HSE06 on r2SCAN geometries gives a Zn atom (bonded to 3 O; 3.82 Å from the defect) at interstitial H (charge -1; as H on metal; nearest metals Ga at 1.6 Å, In at 2.2 Å, Zn at 3.5 Å, Zn at 3.8 Å and In at 4.0 Å) in a-InGaZnO4 at a low density of 4.75 g/cm³ (remark: such values missed their lab check; a learned potential made the glass; usually not the lowest form at this charge) a C_Q(⁶⁷Zn) of 52.0 MHz.
optB88-vdW//r2SCAN+rVV10 gives the reaction O-H* + Hf(NMe2)4 → O-Hf(NMe2)3* + HNMe2 (Hf(NMe2)4 = tetrakis(dimethylamido)hafnium) at a full inhibitor layer of (dimethylamino)trimethylsilane (bound by SiMe3(NMe2) + H* → SiC3H9* + C2H7N; 0.7 per nm²) on methylated amorphous SiO2 with 2.8 Si-CH3/nm² and 1.4 OH/nm² (model of SiOCH) (1.45 nm² of surface per supercell) (remark: not checked against measurements; one patch of a glass that a learned potential made; the slab may have a lower form) a reaction energy to the adsorbed products, relative to the separated reactants of -1.80 eV and a ΔEr for non-interacting reactants going to non-interacting products of -1.15 eV.